First-principles data

CsVMo2O8 (#147), substitutional tungsten impurity at the molybdenum site, substituted fraction x = 1/6 / PBEsol / total magnetization of the cell 6 μ_B / maximum local spin moment 1.334 μ_B
Ta2NbVN4 (P-6m2), Fe substituting for V, 1 in 4 / BEEF-vdW (remark: doubtful: the moment doesn't fit the electron count, so bands are partly filled on this k-mesh) / total magnetization of the cell 2.87 μ_B / maximum local spin moment 2.849 μ_B
β-selenium dioxide, substitutional niobium impurity at the selenium site (site 1 of 2), substituted fraction x = 1/8 / r2SCAN / total magnetization of the cell 1 μ_B / maximum local spin moment 0.432 μ_B
LiNbO3-type zinc metatitanate (#161), substitutional vanadium impurity at the titanium site, substituted fraction x = 1/8 / r²SCAN+rVV10 / total magnetization of the cell 1 μ_B / maximum local spin moment 0.848 μ_B